1. monoclinic O9Pb2SrTi3 [Pm, #6], Sn at the Ti position (SnTi) (site 2 of 3), substitution level 1/6: PBEsol substitution energy 4.81 eV
2. tetragonal CoFeGa2Hf2Ir2 [P-4m2, #115]: PBEsol largest on-site spin moment 0.975 μB
3. tetragonal MnNi14V [P4/mmm, #123], neutral vanadium antisite on the Ni site (site 5 of 5), 32-atom supercell: N12 D(E) averaged from about 0.4 eV below to about 0.4 eV above E_F 1.451 states/eV per atom, spin polarization near the Fermi level -8.79 %, net μ_spin per cell 9.694 μB, largest on-site spin moment 2.957 μB
4. trigonal AlAs4Ga5Sb2 [P3m1, #156], Te at the Sb position (TeSb) (next to 4 Ga), substitution level 1/8: rev-vdW-DF2 (remark: doubtful: it includes the strain energy of another functional's geometry) substitution energy -0.34 eV
5. CaMg4Rh [Pmma], Ag substituting for Mg (6-fold site), 1 in 16: r²SCAN substitution energy 0.12 eV
6. orthorhombic Ca6O2SiSn [Pmma, #51]: PBE0 calculated electronic band gap 1.05 eV
7. triclinic As2SSe2 [P-1, #2], Pb at the As position (PbAs) (next to 3 Se), substitution level 1/12: rev-vdW-DF2 (remark: doubtful: it includes the strain energy of another functional's geometry) substitution energy -0.27 eV
8. Fe5Co [P4/mmm], Cu substituting for Co, 1 in 4: PBEsol substitution energy 0.87 eV
9. tetragonal Cr8Nb3Ta [P-4m2, #115]: PBEsol calculated electronic band gap 0.00 eV
10. monoclinic AgAu2Nb [Cm, #8]: r2SCAN+SOC D(E) averaged from about 0.4 eV below to about 0.4 eV above E_F 0.579 states/eV per atom
11. orthorhombic NTi3Zn [Cmcm, #63]: LDA D(E) averaged from about 0.4 eV below to about 0.4 eV above E_F 0.739 states/eV per atom
12. rhombohedral BaF6Os [R-3, #148], (11-20) facet, thickness t = 11.2 Å: PBEsol magnetization M 0.25 μ_B/atom
13. trigonal N2Sc3 [P-3m1, #164], neutral N vacancy (VN), 35-atom supercell: HSE06 D(E) averaged from about 0.4 eV below to about 0.4 eV above E_F 0.367 states/eV per atom
14. Gd3CuO6 [P-1], (110) surface, 5.9 Å film: HSE06 largest on-site spin moment 6.914 μB
15. 1T-PtS2, Pd at the Pt position (PdPt), doped with 16.7% palladium: LDA calculated widest DOS gap near the Fermi level E_F 0.334 eV, calculated gap between the highest occupied and lowest unoccupied levels 0.334 eV [experiment: undoped PtS2 (P-3m1): band gap = 0.95 eV (layer-type structure)]
16. Ir8Rh, thin film exposing the (100) face, film thickness ~8 Å, {110}-oriented with respect to the parent cubic axes: PBEsol D(E) averaged from about 0.2 eV below to about 0.2 eV above E_F 1.151 states/eV per atom